{"formula": "hafnium-doped Zn2SnO4 (P4122) with Hf substituting on 6.25% of Sn sites (7.7×10²⁰ cm⁻³)", "case": "periodic array of neutral dopants, at the undoped r2SCAN lattice, no spin-orbit coupling", "xc": "DFT-r2SCAN", "remark": "not checked against measurements", "number of free carriers per dopant atom in the host bands": 0.00}
{"formula": "lead-doped SnO2 (P42/mnm) with [Pb_Sn] = 5.7×10²⁰ cm⁻³ (2.08% of that sublattice)", "case": "periodic array of neutral dopants, at the undoped r2SCAN lattice, no spin-orbit coupling", "xc": "LAK on r²SCAN geometries", "remark": "not checked against measurements", "number of free carriers per dopant atom in the host bands": 0.00}
{"formula": "Ge_P-doped InAlP2 (P-4m2) at 3.12% site fraction, 6.8×10²⁰ Ge/cm³", "case": "ordered alloy, periodic array of neutral dopants, at the undoped r2SCAN lattice, no spin-orbit coupling", "xc": "LAK on r²SCAN geometries", "remark": "not checked against measurements; one dopant per cell can't show mixed charge states", "number of free carriers per dopant atom in the host bands": 0.00}
{"formula": "anatase TiO2 (I41/amd) doped with Si on 1.56% of the Ti sites (4.6×10²⁰ cm⁻³)", "case": "periodic array of neutral dopants, at the undoped r2SCAN lattice, no spin-orbit coupling", "xc": "TASK on r²SCAN geometries", "remark": "not checked against measurements", "number of free carriers per dopant atom in the host bands": 0.00}
{"formula": "bulk GaAs (F-43m) in which 1.56% of the gallium sites are occupied by boron (impurity density 3.4×10²⁰ cm⁻³)", "case": "periodic array of neutral dopants, at the undoped r2SCAN lattice, no spin-orbit coupling", "xc": "LAK on r²SCAN geometries", "remark": "not checked against measurements", "number of free carriers per dopant atom in the host bands": 0.00}
{"formula": "heavily doped InGaZnO4 (R3m) in which 1.4×10²¹ scandium atoms per cm³ replace 11.1% of the gallium atoms", "case": "crystal with Ga and Zn in separate layers, periodic array of neutral dopants, at the undoped r2SCAN lattice, no spin-orbit coupling", "xc": "HSE06 on r²SCAN geometries", "remark": "not checked against measurements", "number of free carriers per dopant atom in the host bands": 0.00, "computed EC − EV of the undoped host [eV]": 2.995, "computed gap between occupied and unoccupied bands of the doped supercell at the sampled k-points [eV]": 3.118}
{"formula": "3C-SiC:Mg (F-43m, 1.56% of Si sites, [Mg] = 7.6×10²⁰ cm⁻³)", "case": "periodic array of neutral dopants, at the undoped r2SCAN lattice, no spin-orbit coupling", "xc": "LAK on r²SCAN geometries", "remark": "not checked against measurements; one dopant per cell can't show mixed charge states", "number of free carriers per dopant atom in the host bands": 0.00}
{"formula": "2H-WS2 (P63/mmc) with Ru on 4.17% of the W sites (7.7×10²⁰ cm⁻³)", "case": "bulk layered crystal, periodic array of neutral dopants, at the undoped r2SCAN+rVV10 lattice, site symmetry mm2, no spin-orbit coupling", "xc": "TASK on r²SCAN+rVV10 geometries", "remark": "not checked against measurements; another form is close in energy, and other methods may prefer it; one dopant per cell can't show mixed charge states", "number of free carriers per dopant atom in the host bands": 0.00}
{"formula": "V-substituted 2H-MoTe2 (P63/mmc, 12.5% of the Mo sublattice, 1.6×10²¹ dopants/cm³)", "case": "bulk layered crystal, periodic array of neutral dopants, at the undoped r2SCAN+rVV10 lattice, no spin-orbit coupling", "xc": "HSE06 on r²SCAN+rVV10 geometries", "remark": "not checked against measurements; one dopant per cell can't show mixed charge states", "number of free carriers per dopant atom in the host bands": 0.00}